Within derived from HSE06, and from the study of self-trapping (r2SCAN+rVV10, with the carrier's self-interaction removed), elpasolite cesium sodium indium chloride is found to have a calculated energy gap minus the level depth of the self-trapped hole polaron of 2.04 eV.

Within derived from HSE06, and from the study of self-trapping (r2SCAN, with the carrier's self-interaction removed), tetragonal LiLaTiO₄ (P4/nmm) is found to have a calculated energy gap minus the level depth of the self-trapped hole polaron of 3.01 eV.

trigonal KAg(CN)₂ (P3̄1c) was studied in derived from HSE06, and from the study of self-trapping (r2SCAN, with the carrier's self-interaction removed), where its calculated energy gap minus the level depth of the self-trapped hole polaron equals 3.28 eV.

Within derived from HSE06, and from the study of self-trapping (r2SCAN, with the carrier's self-interaction removed), Pb2Si15O32 (P1) is found to have a calculated energy gap minus the level depth of the self-trapped hole polaron of 2.99 eV.